Within HSE06 hybrid DFT, Pb substituting for Ta in D022 TaPd3 (space group I4/mmm) (1 in 9) (remark: doubtful: it includes the strain energy of another functional's geometry) is found to have a substitution energy of 1.0 eV. a Ga4NP2As(11-20) slab (space group P3m1) (5.6-Å-thick slab) was studied in r2SCAN meta-GGA (remark: doubtful: the reference from which the result counts may be unsound), where its γ_surf equals 0.6 J m⁻². K2AcLaS4 (space group P2/m) was studied in DD-r2SCANH, where its computed widest band gap in the vicinity of the Fermi level equals 4.463 eV and its computed gap between the highest occupied and lowest unoccupied levels equals 4.463 eV. Within DFT (PBEsol), the (11-20) surface of Mg2PbS3 (space group P-3m1) (7.6 Å film) is found to have a γ_surf of 0.6 J m⁻². The (101) surface of Hf4InSn (space group P4/mcc) (8.6 Å film) was studied in HSEsol, where its average DOS within approximately ±0.2 eV of the Fermi level equals 0.548 states/eV per atom. an InAl4As4Sb(11-20) slab (space group R3m) (6.2-Å-thick slab) was studied in r2SCAN meta-GGA, where its valence band maximum below the vacuum level equals 5.4 eV. Within r2SCAN meta-GGA, Ge substituting for Si in CrB-type YSi (space group Cmcm) (1 in 16) is found to have a cell length a of 4.289 Å, a unit-cell edge length b of 10.57 Å, a lattice parameter c of 3.846 Å, a ⟨d⟩ from the doped site to its 2 NNs of 2.571 Å and a per-atom volume change ΔV/V0 of 0.285 %. Within HSE06 hybrid DFT, an YScAs(100) slab (space group P4/nmm) (12.2-Å-thick slab) (remark: doubtful: it includes the strain energy of another functional's geometry) is found to have a γ_surf of 1.2 J m⁻². HfTiV10 (space group C2/m) was studied in DFT (PBEsol), where its density ρ equals 7.310 g/cm3, its average nearest-neighbor distance equals 2.499 Å, its cell length a equals 8.786 Å, its unit-cell edge length b equals 6.034 Å, its lattice parameter c equals 6.676 Å and its lattice parameter β (conventional cell) equals 109.2 deg. Within HSE06 hybrid DFT, SiC (space group R3m) is found to have a computed electronic band gap of 2.3 eV. Experiment gives SiC (6H, P63mc) a band gap of 3.0 eV (298 K). a V4Ru4Ni5(101) slab (space group I4/m) (10.4-Å-thick slab) was studied in PET-OMat-S (machine-learned potential), where its γ_surf equals 2.6 J m⁻². Within DFT (PBEsol), Fe5Pt2Pd2Ni (space group P4mm) (remark: without LO-TO splitting) is found to have a maximum zone-center phonon frequency (no LO-TO splitting) of 277 cm⁻¹.